Simulation summary

- fcc metallic lead: optB86b-vdW lattice constant a 4.979 Å [lab value: a = 4.95 Å (fcc (A1), 293 K, 99.99% purity, X-ray diffraction)]
- hexagonal LaBr3 (space group P63/m): r²SCAN+rVV10 lattice constant a 7.964 Å, lattice constant c 4.509 Å [lab value: a = 7.97, c = 4.51 Å (Y(OH)3 type)]